First-principles data

At the r2SCAN ΔSCF on r2SCAN+rVV10 geometries level, a C atom (in C4H13N2Si; bonded to 3 H and N; one of 4 alike) of the adsorbed product of the step O-H* + SiH(NMe2)3 → O-SiH(NMe2)2* + HNMe2 on hydroxylated wurtzite ZnO(10-10), with 3.0 terminal OH, 3.0 bridging OH and 3.0 H2O per nm² (coverage 0.75 per nm²) (remark: its lab check passed, but had no case like this; the product may have lower forms) shows a C 1s BE (vs. E_vac of the adsorbate-free surface, one-point calibration to experiment) of 290.43 eV. According to r2SCAN+rVV10, a bilayer of BiTeI (I-Bi-Te from the bottom) on BiTeI (Te-Bi-I from the bottom) sliding from AbC AbC to AbC BcA stacking (atomic planes listed from the bottom, A/B/C for anions and a/b/c for cations) (remark: not checked against measurements) has a cell parameter a (kept at the isolated-layer value) of 4.352 Å, an absolute value of the vacuum potential step across an isolated BiTeI layer held at this lattice of 0.380 V, an interlayer binding energy (AbC AbC stacking) of 12.63 meV/Å^2, a barrier to interlayer sliding from the AbC AbC stacking order of 17.94 meV per unit cell, a sliding barrier per area out of AbC AbC stacking of 1.094 meV/Å^2 and an E_b for sliding from AbC BcA stacking of 15.04 meV per unit cell. According to ωB97X-D3(BJ), gaseous Hf(NMe2)3(SMe) (name: tris(dimethylamido)(methanethiolato)hafnium) has a widest N–Hf–S angle of 112 deg. At the ωB97M-V//r2SCAN+rVV10 level, the reaction Mn* + 2 Cl* + HI(g) → Mn vacancy + MnClI(g) + HCl(g) at a top Mn atom (originally bonded to 5 Cl) on MnCl2(10-14) facet (surface unit cell of 1.58 nm²) (remark: r2SCAN+rVV10 missed its lab check on which materials etch) shows an overall energy of reaction per atom etched of 2.95 eV. At the HSE06 level, aluminum in an interstitial position (Al(i)) in MgZnSe2 in P-4m2 (alloy with ordered site occupancies) (remark: a lower state may be missing; the host's gap may be too narrow; this method missed its lab check) shows an E(3+/+) - E_VBM of 1.83 eV and an E_CBM - E(3+/+) of 1.11 eV. According to r2SCAN+rVV10//rev-vdW-DF2, MoOBr4(ads) → MoBr4(ads) + O(ads) on tetragonal MoSi2(110) (Mo/Si termination) (remark: the same calculation in rev-vdW-DF2 missed its lab check) has an intrinsic activation energy of the surface step, from the adsorbed reactant of 0.55 eV and a saddle-point energy with respect to the gaseous reactant of -5.24 eV. According to r²SCAN, H at an O vacancy near the interface of a Hf0.5Zr0.5O2/SiO2 stack on Si(001) (0.1 Å into amorphous Hf0.5Zr0.5O2 from interface 2 = first SiO2/Hf0.5Zr0.5O2 boundary) (remark: one site in one model; the passivant doesn't stay bonded at the defect; includes a wider rearrangement of the stack; its depth differs with its charge; not checked against measurements) has an energy gain on capture of a free H atom (positive if bound) without change of the charge state 0 of 1.63 eV and an energy gain on capture of a free H atom (positive if bound) without change of the charge state -1 of 1.63 eV. According to r²SCAN, C on Si's site near the interface of SiO2 on 4H-SiC(11-20) (2.1 Å into the amorphous SiO2 from interface 2, at a site bonded to 4 O) (remark: one site in one model; includes a wider rearrangement of the stack; involves a charge that breaks a bond of the interface's own; the same calculation in HSE06 missed its lab check) has a 0/-1 trap level above the valence band edge of 4H-SiC of 0.96 eV.